orthorhombic Eu2SiO4 (Pnma, No. 62) was studied in r2SCAN meta-GGA, where its distance to the next valence band of its spin equals 0.00 eV.

monoclinic LaFeGe2O7 (P21/c, No. 14) was studied in r2SCAN+U, where its distance to the next valence band of its spin equals 0.00 eV.

orthorhombic scandium chromium neptunium oxide (Sc2CrNpO8) (Cmmm, No. 65) was studied in r2SCAN meta-GGA, where its distance to the next valence band of its spin equals 0.28 eV.

C12H16Cl2MnN2O3 (P-1) was studied in r2SCAN+rVV10, where its distance to the next valence band of its spin equals 0.26 eV.